Crystal	Space group	Method	Remark	Total energy with respect to the P3m1 configuration with 50% unlike-atom pairs [meV atom⁻¹]
NaLiSe2	P-6m2	MS2	doubtful: it includes the strain energy of another functional's geometry	0.383